Computed values

ordered In0.5Al0.5P0.75As0.25 (Pm, #6) / GGA-PBEsol / V/N: 23.4 Å3/atom